DFT results

PBEsol gives cubic NbPbF6 (space group #225) a volume of 21.6 Å³ per atom.